First-principles data

Within HSE06, rhombohedral Cs4NaCe3Se8 in R-3m is found to have a calculated band gap of 1.47 eV.
Lu5Ru2O12 in C2/m was studied in HSE06, where its calculated band gap equals 1.40 eV.
Ru2Ge3 in Pbcn was studied in GW (G₀W₀@r2SCAN), where its calculated band gap equals 0.69 eV. In experiments on it, the band gap is 0.52 eV (orthorhombic, resistivity vs temperature).
CuMg2GaS4 in I-42m was studied in GW (G₀W₀@r2SCAN), where its calculated band gap equals 3.21 eV.
Within r²SCAN, orthorhombic Sr5NbN4F2 in Amm2 is found to have a calculated band gap of 0.68 eV.
SrLaCuSe2S in Cmcm was studied in GW (G₀W₀@r2SCAN), where its calculated band gap equals 2.30 eV.
Within HSE06, a random substitutional alloy of Lu2Ru0.5Ti1.5O7 in Fd-3m is found to have a calculated band gap of 2.25 eV.
Within GW (G₀W₀@HSE06), monoclinic Cu2HgSnSe2S2 in C2 is found to have a calculated band gap of 0.63 eV.